Simulation summary

O vacancy with added 2 H near the interface of Hf0.5Zr0.5O2/SiO2 on Si(001), 0.1 Å into the amorphous SiO2 from interface 2, the first interface of SiO2 with Hf0.5Zr0.5O2
functional: HISS
remark: one site in one model; not checked against measurements
E_b relative to 2 free H atoms (positive if bound), at fixed charge q = +2: 4.89 eV
E_b relative to 2 free H atoms (positive if bound), at fixed charge q = 0: 6.22 eV
E_b(2 H), free-atom reference, positive if bound, E_F at E_V(Si): 4.89 eV
binding energy of 2 H atoms with respect to free atoms, positive for bound, Fermi level at the middle of the Si band gap: 5.25 eV
energy to remove 2 H atoms to the free-atom limit, Fermi level at the bottom of the Si conduction band: 6.22 eV

Si vacancy with added 2 H near the interface of SiO2 on Si0.75Ge0.25(001) strained to Si, 3.5 Å from interface 1 on the Si0.75Ge0.25 side
functional: HISS
remark: one site in one model; a nearby site is lower; a lower state of another sort isn't counted; includes a wider rearrangement of the stack; not checked against measurements
E_b relative to 2 free H atoms (positive if bound), at fixed charge q = 0: 6.42 eV
E_b relative to 2 free H atoms (positive if bound), at fixed charge q = -1: 6.21 eV
E_b(2 H), free-atom reference, positive if bound, E_F at E_V(Si0.75Ge0.25): 6.42 eV
binding energy relative to 2 free H atoms (positive if bound), Fermi level at mid-gap of Si0.75Ge0.25: 6.42 eV